Calculated properties

With r2SCAN+D4, we obtain for Al₃AgP₂Se₂ [#115] a mean electron mass of 0.40 m_e.